Simulation summary

1. amorphous InGaZnO4 of low density (5.53 g/cm³), O atom (bonded to 1 In, 1 Ga and 2 Zn; to 1 Ga and 2 Zn without the defect; 3.56 Å from the defect) at an O vacancy (charge +2; the missing O was bonded to 1 In, 2 Ga and 1 Zn; nearest metals In at 2.4 Å, Ga at 2.5 Å, Zn at 2.5 Å, Ga at 2.7 Å and Ga at 3.3 Å): HSE06 on r2SCAN geometries (remark: such values missed their lab check; a learned potential made the glass) quadrupole coupling C_Q of ¹⁷O 5.08 MHz